Relaxed structures from a DFT study of an O vacancy holding one H in amorphous In-W-Zn oxide (In:W:Zn = 3:1:2)

They can include metastable forms and reference structures, such as a clean host or a free molecule. Learned potentials proposed many of the starting structures, and made any amorphous part.

A periodic cell (HIn30O94W10Zn20, charge +1), relaxed in r2SCAN:
155
Lattice="12.5461 0 0 0 12.5461 0 0 0 12.5461" pbc="T T T"
O 2.472 4.895 0.048
O 6.86 0.972 0.356
O 11.106 1.488 0.357
O 6.487 3.52 0.434
O 7.56 10.805 0.42
O 4.245 0.615 0.532
O 9.717 8.571 0.541
O 11.662 10.68 0.567
O 1.324 1.999 0.742
In 1.894 8.621 0.826
Zn 6.376 5.461 0.88
W 5.194 2.092 0.981
O 12.157 4.416 0.977
O 7.3 8.224 1.104
O 5.032 10.409 1.136
O 1.707 10.882 1.064
O 4.622 6.245 1.232
O 1.157 6.635 1.349
O 9.48 12.341 1.39
O 4.044 3.271 1.639
In 5.141 8.266 1.572
O 9.217 2.554 1.868
In 6.304 11.947 2.009
Zn 3.311 5.061 2.094
O 7.893 5.698 2.084
In 9.071 7.488 2.15
O 0.089 8.84 2.088
W 10.341 1.107 2.188
O 12.144 0.077 2.274
Zn 9.464 4.431 2.324
W 0.952 2.259 2.446
W 12.441 10.744 2.385
In 3.262 10.929 2.387
O 5.911 1.592 2.581
O 3.256 8.762 2.573
O 1.636 3.855 2.801
O 10.567 6.195 2.78
Zn 12.38 7.065 2.909
O 11.771 2.446 3.027
O 4.52 12.088 3.332
O 1.93 1.107 3.406
O 5.924 7.611 3.568
O 11.219 10.57 3.622
O 1.339 10.841 3.617
O 8.851 8.75 3.81
O 9.924 0.545 3.896
O 7.032 11.227 3.885
O 3.142 5.766 3.962
In 7.259 5.778 4.191
Zn 6.681 9.308 4.206
O 5.855 4.314 4.334
O 8.997 4.364 4.26
Zn 5.906 2.388 4.379
In 3.778 7.802 4.448
Zn 1.498 4.811 4.574
O 0.038 6.103 4.605
In 10.53 5.692 4.947
O 7.558 1.696 5.017
O 4.835 9.575 5.239
Zn 4.42 5.066 5.267
In 4.976 11.69 5.28
In 11.473 12.109 5.276
In 8.176 12.31 5.333
In 2.54 1.151 5.435
O 1.975 8.252 5.424
O 4.622 1.344 5.476
O 1.474 2.966 5.507
O 8.67 6.72 5.53
O 10.905 7.972 5.567
W 9.302 8.807 5.597
Zn 12.186 2.312 5.826
In 1.567 10.172 5.776
O 9.54 10.63 5.765
In 8.759 3.052 5.933
O 7.469 8.94 6.073
O 2.925 11.727 6.135
O 10.838 3.798 6.218
O 4.649 6.913 6.237
Zn 0.821 7.027 6.297
O 12.239 10.565 6.444
H 10.413 1.017 6.557
O 1.484 5.18 6.661
O 6.482 11.838 6.732
O 9.463 0.94 6.765
O 3.908 4.265 6.961
O 7.679 4.653 6.984
In 5.625 8.758 7.071
Zn 4.812 1.733 7.396
O 2.82 1.966 7.492
W 2.16 3.711 7.5
Zn 8.088 6.585 7.535
O 6.498 2.467 7.734
O 9.47 8.168 7.683
O 0.37 2.925 7.954
In 4.543 6.048 8.14
O 0.55 7.117 8.244
O 4.776 10.302 8.189
O 1.076 12.413 8.196
O 9.063 2.945 8.33
O 6.359 7.262 8.335
In 10.981 3.747 8.371
Zn 11.2 7.475 8.385
O 1.665 9.808 8.37
In 2.971 11.484 8.465
In 12.26 10.823 8.579
O 4.631 0.289 8.726
W 7.267 3.79 8.66
O 10.272 11.543 8.698
W 6.253 11.582 8.681
O 7.305 10.101 8.781
O 7.495 0.282 8.909
In 9.476 0.925 9.045
O 5.61 4.554 9.093
O 2.304 4.305 9.203
In 9.321 9.72 9.17
O 8.201 5.491 9.345
O 11.132 5.599 9.271
In 0.48 1.316 9.475
Zn 0.655 5.501 9.539
O 3.601 7.134 9.605
O 11.343 9.038 9.649
In 1.767 8.229 9.685
O 11.146 2.141 9.841
Zn 6.849 7.084 10.213
O 7.402 3.04 10.37
O 5.844 11.611 10.605
O 12.274 12.011 10.63
O 3.245 11.223 10.702
Zn 4.14 0.568 10.839
O 2.093 1.201 10.756
In 9.66 5.838 10.843
O 8.677 7.752 10.832
Zn 5.695 3.975 11.048
O 1.414 6.586 11.034
O 0.395 4.09 11.143
O 9.005 0.716 11.154
O 6.494 8.975 11.257
O 9.389 10.3 11.251
O 4.464 2.548 11.462
O 5.865 5.905 11.46
O 0.965 9.242 11.494
Zn 7.387 12.249 11.544
In 3.779 6.433 11.646
Zn 4.733 10.168 11.629
In 1.432 11.467 11.64
In 2.373 3.029 11.672
Zn 11.336 3.04 11.794
In 11.391 8.919 11.816
O 9.668 4.114 12.004
O 11.518 6.637 11.991
In 10.596 12.143 11.964
W 8.024 9.218 12.22
In 8.31 2.505 12.293
O 3.724 8.446 12.302
W 0.443 5.593 12.524

A periodic cell (HIn30O94W10Zn20, charge +1), relaxed in HSE06:
155
Lattice="12.5461 0 0 0 12.5461 0 0 0 12.5461" pbc="T T T"
O 2.476 4.918 0.038
O 6.856 0.971 0.346
O 11.131 1.474 0.342
O 6.507 3.509 0.432
O 7.562 10.788 0.439
O 11.668 10.67 0.543
O 4.247 0.631 0.556
O 9.711 8.595 0.557
O 1.356 2.014 0.75
Zn 6.374 5.449 0.877
In 1.897 8.599 0.858
W 5.205 2.089 0.979
O 12.16 4.449 0.991
O 7.292 8.23 1.111
O 5.037 10.407 1.141
O 1.706 10.857 1.057
O 4.633 6.26 1.239
O 1.144 6.642 1.332
O 9.499 12.347 1.371
O 4.084 3.279 1.647
In 5.144 8.268 1.589
O 9.242 2.544 1.843
In 6.303 11.943 2.023
Zn 3.335 5.068 2.109
O 7.886 5.712 2.096
In 9.059 7.501 2.147
O 0.087 8.849 2.092
O 12.146 0.058 2.244
W 10.355 1.101 2.17
Zn 9.441 4.425 2.329
W 0.973 2.269 2.441
W 12.444 10.743 2.362
In 3.272 10.933 2.354
O 5.921 1.579 2.572
O 3.268 8.773 2.586
O 1.648 3.856 2.804
O 10.54 6.211 2.786
Zn 12.351 7.057 2.887
O 11.792 2.431 2.983
O 4.525 12.053 3.334
O 1.923 1.118 3.412
O 5.92 7.618 3.577
O 11.246 10.578 3.611
O 1.346 10.852 3.579
O 8.855 8.734 3.826
O 9.939 0.557 3.863
O 7.043 11.236 3.886
O 3.149 5.786 3.976
In 7.267 5.784 4.189
Zn 6.686 9.314 4.222
O 8.998 4.371 4.262
Zn 5.927 2.389 4.371
O 5.875 4.327 4.378
In 3.787 7.818 4.465
Zn 1.49 4.836 4.566
O 0.016 6.119 4.6
In 10.521 5.697 4.938
O 7.575 1.697 5.027
Zn 4.432 5.097 5.281
O 4.848 9.578 5.252
In 4.967 11.684 5.284
In 11.483 12.116 5.266
In 2.562 1.164 5.425
In 8.159 12.308 5.352
O 4.63 1.335 5.465
O 1.488 2.969 5.5
O 8.67 6.712 5.537
O 2 8.285 5.456
O 10.889 7.979 5.59
W 9.295 8.8 5.605
In 1.561 10.209 5.676
O 9.529 10.614 5.76
Zn 12.202 2.322 5.873
In 8.77 3.054 5.923
O 7.472 8.924 6.081
O 2.915 11.731 6.116
O 10.818 3.802 6.219
O 4.646 6.937 6.263
Zn 0.819 7.05 6.29
O 12.274 10.579 6.434
H 10.397 0.983 6.562
O 1.44 5.174 6.649
O 6.464 11.844 6.733
O 9.453 0.929 6.767
O 3.874 4.322 6.979
O 7.704 4.632 6.992
In 5.635 8.764 7.076
Zn 4.821 1.697 7.389
O 2.831 1.995 7.463
W 2.149 3.722 7.469
Zn 8.083 6.588 7.544
O 9.461 8.189 7.695
O 6.485 2.477 7.755
O 0.349 2.903 7.907
In 4.555 6.066 8.159
O 0.531 7.129 8.239
O 4.781 10.299 8.189
O 1.097 12.407 8.199
O 9.063 2.932 8.34
O 6.356 7.273 8.347
In 10.974 3.732 8.362
Zn 11.186 7.485 8.41
O 1.65 9.825 8.501
In 2.972 11.463 8.465
In 12.277 10.83 8.566
O 4.622 0.27 8.73
W 7.274 3.787 8.653
W 6.252 11.576 8.695
O 10.301 11.561 8.694
O 7.31 10.11 8.758
O 7.497 0.262 8.899
In 9.473 0.925 9.045
O 5.634 4.567 9.08
In 9.329 9.767 9.145
O 2.237 4.289 9.166
O 8.205 5.484 9.34
O 11.116 5.577 9.263
In 0.498 1.318 9.452
Zn 0.624 5.498 9.527
O 3.581 7.1 9.626
In 1.754 8.188 9.696
O 11.316 9.051 9.668
O 11.163 2.123 9.813
Zn 6.858 7.056 10.226
O 7.411 3.043 10.359
O 5.866 11.585 10.587
O 12.3 12.01 10.632
O 2.111 1.312 10.688
O 3.238 11.264 10.731
Zn 4.068 0.615 10.818
In 9.653 5.806 10.842
O 8.655 7.679 10.922
Zn 5.71 3.961 11.04
O 1.38 6.57 11.022
O 9.018 0.703 11.148
O 0.384 4.1 11.169
O 9.345 10.285 11.228
O 6.507 8.975 11.261
O 4.467 2.558 11.493
O 5.841 5.889 11.461
O 0.947 9.184 11.525
Zn 4.728 10.185 11.645
In 1.399 11.332 11.617
Zn 7.399 12.23 11.558
In 2.375 3.062 11.683
In 3.786 6.442 11.666
Zn 11.334 3.02 11.772
In 11.369 8.894 11.82
O 9.666 4.085 11.976
O 11.504 6.629 11.996
In 10.621 12.15 11.954
W 8.017 9.211 12.224
In 8.308 2.491 12.28
O 3.71 8.444 12.32
W 0.43 5.596 12.514
